Computed values

| Crystal | Space group | Theory | Remark | Electron effective mass [m0] |
|---|---|---|---|---|
| tetragonal BeHgSi2P4 | I-4, No. 82 | PBEsol | - | 0.42 |
| monoclinic W2TiS5Te | Cm, No. 8 | HSE06+D3(BJ) | - | 1.28 |
| monoclinic ordered Na1.5Li0.5SrSe2 | Cm, No. 8 | PBEsol | - | 0.22 |
| tetragonal Ba2Mg2P2O | I4/mmm, No. 139 | PBEsol | - | 0.15 |
| orthorhombic Ca3SiF2 | Cmcm, No. 63 | HSE06 | doubtful | 0.48 |
| trigonal ordered AlAs0.5Sb0.5 | P3m1, No. 156 | HSE06 | - | 0.13 |
| tetragonal magnesium aluminum selenide MgAl2Se4 | I-42m, No. 121 | PBEsol | - | 0.18 |
| monoclinic Sr2CaSnTeSe3 | Pm, No. 6 | mTASK | - | 0.38 |
| monoclinic indium aluminum telluride InAl2Te3 | C2/m, No. 12 | LDA | - | 0.23 |
| rhombohedral calcium lanthanum niobium oxide Ca2LaNbO6 | R3, No. 146 | GAM | doubtful | 8.52 |
| LiTiPdIn | F-43m | LDA | - | 1.78 |
| CsKH2I4 | I422 | LDA | - | 0.31 |
| ilmenite-type CaPbO3 | R-3 | r²SCAN+rVV10 | - | 0.37 |
| trigonal ordered HfSe1.5S0.5 | P-3m1, No. 164 | r²SCAN+D3(BJ) | - | 0.48 |
| Ga4SeS5 | Cm | HSE06+D3(BJ) | doubtful | 0.28 |
| orthorhombic yttrium silver telluride YAgTe2 | P212121, No. 19 | vdW-DF2 | - | 0.96 |
| FrKCl2 | R-3m | PBEsol | - | 0.38 |
| monoclinic strontium tin sulfide SrSnS3 | C2/m, No. 12 | HSEsol | - | 0.65 |
| triclinic ordered Hf0.25Ti0.75Se2 | P1, No. 1 | MS0 | - | 0.92 |
| Sr3CaS3O | Amm2 | r2SCAN | - | 0.55 |
| tetragonal ordered Cs0.5Rb0.5CdP | P4mm, No. 99 | LDA | - | 0.26 |
| trigonal GeBiSe3 | P-31m, No. 162 | r²SCAN+rVV10 | - | 0.14 |
| monoclinic potassium lithium hafnium selenide K2Li2HfSe4 | C2/m, No. 12 | PBEsol | doubtful | 0.40 |
| rhombohedral YAl2CNO | R-3m, No. 166 | LDA | doubtful: the gap is so narrow that the bands may be inverted | 0.34 |
| trigonal SrSbAsO6 | P312, No. 149 | HSE06 | - | 0.42 |
| CsAgI2 | P4/nmm | LDA+SOC | - | 0.40 |
| orthorhombic ordered GaP0.8As0.2 | Imm2, No. 44 | r2SCAN | doubtful | 0.34 |
| LaScIn2O6 | R-3 | HSE06 | - | 0.41 |
| monoclinic ordered SrPb2Sb1.5As0.5 | Cm, No. 8 | r2SCAN | doubtful | 0.24 |
| tetragonal ordered Mg0.5Zn0.5SiSb2 | I-4, No. 82 | r2SCAN | - | 0.17 |
| CuSiAsS | R3m | TASK | - | 0.27 |
| cubic ordered Rb0.5K0.5ZnF3 | Fm-3m, No. 225 | WC | - | 0.43 |